[DD-r2SCAN] 4H-silicon carbide (P6₃mc), substitutional Co impurity at the Si site (CoSi), lowest formation energy configuration for each q (remark: the spin is unsure; not checked against measurements): relaxation volume (charge -1, Fermi level at the valence band top) = 3.8 Å³, relaxation volume (charge -1, Fermi level at the conduction band bottom) = 3.4 Å³, slope of the formation energy with tensile biaxial strain in the (001) plane (charge -1, Fermi level at the valence band top) = -69 meV/%, slope of the formation energy with tensile strain under uniaxial stress along [100] (charge -1, Fermi level at the valence band top, minimum over orientations) = -35 meV/%, slope of the formation energy with tensile strain under uniaxial stress along [100] (charge -1, Fermi level at the valence band top, maximum over orientations) = -13 meV/%
[LAK on r2SCAN geometries] InGaZnO₄ in the amorphous phase, Ga atom (bonded to 4 O; 2.89 Å from the defect) at an O vacancy (charge +2; the missing O was bonded to 2 In, 1 Ga and 1 Zn; nearest metals In at 2.3 Å, In at 2.3 Å, Zn at 2.5 Å, Ga at 2.9 Å and Ga at 3.2 Å) (remark: such values missed their lab check; a learned potential made the glass): quadrupole coupling C_Q of ⁷¹Ga = 28.4 MHz
[LAK on r2SCAN geometries] S-doped InP (F-43m, 7.3×10²⁰ cm⁻³, 3.7% of P sites substituted), ordered neutral dopants, r2SCAN+rVV10 lattice parameters of the pristine host, spin-orbit coupling neglected (remark: not checked against measurements; the Fermi level is uncertain; the sampled k-points may miss some valleys): Fermi level above the conduction band edge = 0.930 eV
[r2SCAN+rVV10] (111) surface of silicon with one H atop every top-layer Si atom, etch step (*Si)3SiH + NH3(g) → (*Si)2SiH(NH2) + *SiH (NH3 breaking the Si-Si back bond), 1.15 nm² surface cell: zero-point correction to the activation barrier (from the adsorbed state) = -0.09 eV, zero-point correction to the transition-state energy (relative to the separated reactants) = -0.06 eV, zero-point correction to the adsorption energy before reaction = 0.03 eV, zero-point correction to the reaction energy (from the separated reactants to the product) = -0.03 eV